Simulation summary

Q: What does r²SCAN give for LiOsBr6 (R-3m) (at 1 GPa)?
A: The max. atomic spin moment ms is 2.041 Bohr magnetons.

Q: What does r²SCAN give for Ba2RuFeO6 (Fm-3m)?
A: The max. atomic spin moment ms is 4.019 Bohr magnetons.